Formula, Symmetry, System, Theory, Remark, Result, expt.
ScBiFe₂O₆, No. 146, ferromagnetic order, DFT (LDA), -, "near-Fermi-level density of states (DOS, window half-width ≈ 0.2 eV) 0.511 states/eV per atom; maximum local spin moment 3.404 μ_B", -
BaNbS₃, No. 194, -, DFT-r2SCAN, -, bulk modulus 53 GPa, -
TlNaNiF₄, No. 107, -, DFT-PBE, -, maximum local spin moment 1.708 μ_B, -
Fe₃Co₂O₅, No. 166, uniaxially strained by -0.5% along [0001], DFT-PBEsol, -, maximum local spin moment 3.486 μ_B, -
Ga₅AlN₆, No. 8, "biaxial ε∥ = +1.5%, (001) plane", GFN1-xTB (tight binding), -, elastic strain energy 3.081 meV/atom; average of the two in-plane principal stresses (tension taken as positive) 2.511 GPa, -
ordered Sn₀.₅Ge₀.₅, No. 12, "biaxial ε∥ = +3%, (010) plane", rSCAN, -, "near-Fermi-level density of states (DOS, window half-width ≈ 0.2 eV) 0.423 states/eV per atom", -
HfOsSi, P-62m, +2.4% uniaxial strain along [11-20], DFT-PBEsol, -, atomic volume 15.6 Å³/atom, -
La2ScAlO6, R-3, -1.6% biaxial strain in the (0001) plane, DFT-PBEsol, -, elastic strain energy 7.624 meV/atom; average of the two in-plane principal stresses (tension taken as positive) -6.198 GPa, -
RuCoPtSi₆, No. 44, "biaxial ε∥ = -0.5%, (100) plane", DFT-PBE, -, "near-Fermi-level density of states (DOS, window half-width ≈ 0.2 eV) 0.360 states/eV per atom; elastic strain energy 0.451 meV/atom; average of the two in-plane principal stresses (tension taken as positive) -0.958 GPa", -
FeCuBC, No. 38, -, DFT-PBEsol, not the ground state, "near-Fermi-level density of states (DOS, window half-width ≈ 0.2 eV) 0.558 states/eV per atom; mean magnitude of the group velocity on the Fermi surface 2.583 10⁵ m/s; spin polarization near EF -22.34 %; maximum local spin moment 1.062 μ_B", -
tetragonal bismuth iron oxide, -, "biaxial ε∥ = +2%, (001) plane", rev-vdW-DF2, -, unit-cell edge length a 3.789 Å; c lattice constant 4.617 Å; mass density 7.838 g/cm³; mean NN distance 2.002 Å; minimum first-shell distance around Fe 1.847 Å; maximum distance from Fe to its first-shell neighbors 1.988 Å, unstrained BiFeO3 (R3c): density = 8.37 g/cm³
Na₂Li₂OSe, No. 160, under an applied pressure of 6 GPa, DFT-PBEsol, -, ΔV/V0 -11.93 %, -